Computed values

BaSr3N2FBr (space group P2/m) was studied in WC (remark: doubtful: it includes the strain energy of another functional's geometry), where its mixing enthalpy with respect to R-3m Ba4N2FBr and R-3m Sr4N2FBr equals 11.70 meV atom⁻¹.
The (010) surface of Al2O3 (space group C2/c) (5.7 Å film) was studied in DFT (LDA), where its ionization energy equals 7.2 eV.
The (100) surface of HfCo4As2 (space group P42/mnm) (10.4 Å film) was studied in DFT-PBEsol, where its theoretical band gap equals 0.0 eV.
Sc2Ag2C (space group R-3m) was studied in MVS, where its electronic density of states near the Fermi level (within about 0.2 eV) equals 0.434 states/eV per atom.
Within PET-MAD-S 1.6 (machine-learned potential), RhPt5 (space group Cmmm) is found to have a G_Hill of 51.22 GPa, a VRH Young's modulus of 142.5 GPa, a Voigt-Reuss-Hill Poisson ratio ν_VRH of 0.392, a polycrystalline P-wave velocity of 3.816 km s⁻¹, an isotropic aggregate V_S of 1.611 km s⁻¹ and a Debye temperature from elastic wave velocities of 219.3 K.
Within optB88-vdW, a film, in (110) orientation, of La2AgCu (about 8 Å thick, with Li for the outermost Ag) is found to have an electronic density of states near the Fermi level (within about 0.2 eV) of 1.169 states/eV per atom.
Within DFT-PBEsol, a film, in (010) orientation, of Sc5HfZn6 (about 14 Å thick ({110} on the underlying cubic axes), with Lu for the outermost Sc) is found to have a ⟨d_NN⟩ of 2.833 Å, a thickness d from the bottommost to the topmost atom of 12.05 Å and a nearest-neighbour distance from a substitution site to the rest of the slab of 2.846 Å.
Within DFT-PBEsol, the (010) surface of Ta2SnO6 (space group C2/m) (7.7 Å film) is found to have an ionization energy of 5.6 eV.
Within r2SCAN+rVV10, Pb substituting for Ga in In6Ga2PtO8 (space group Fm-3m) (1 in 4) is found to have a total magnetic moment per cell of 1 Bohr magnetons and a maximum local spin moment of 0.043 Bohr magnetons.
A film, in (110) orientation, of Pd3Te (about 14 Å thick, with Zr for the outermost Pd) was studied in DFT-r2SCAN (remark: doubtful: the cells may differ in a second way, such as a distortion that only some of them made, so their differences needn't come from the stated change), where its vacuum work function equals 4.6 eV.
Within DFT (LDA), the (11-20) Li2YO6I surface (space group R-3) (10.3 Å film) (remark: doubtful: it includes the strain energy of another functional's geometry) is found to have a surface energy σ of 1.5 J m-2.
Zr2IrZn (space group P2_1/m) was studied in OFR2, where its electronic density of states near the Fermi level (within about 0.2 eV) equals 0.502 states/eV per atom.
Si substituting for Al (next to 1 As and 3 P) in Al3B2P4As (space group Cm) (1 in 21) was studied in DFT-PBEsol (remark: doubtful: it relaxed to a cell whose proportions differ from the given one's by over 8%), where its substitution energy E_sub equals 1.0 eV.
The (11-20) surface of RuCo3 (space group P-6m2) (3.8 Å film) was studied in HISS, where its theoretical band gap equals 0.0 eV.
Within DFT-HSE06, the (10-10) Nb2FeGa3 surface (space group P6_3/mmc) (4.4 Å film) (remark: doubtful: it includes the strain energy of another functional's geometry) is found to have a surface energy σ of 1.8 J m-2.
the (11-20) La6RhCo2 surface (space group P-31m) (13.9 Å film) was studied in DFT-r2SCAN, where its surface energy σ equals 0.8 J m-2.